DFT results

Compound  Symmetry  Functional  Bulk modulus K [GPa]
AsGaIn2P2  Cm, no. 8  PBEsol  46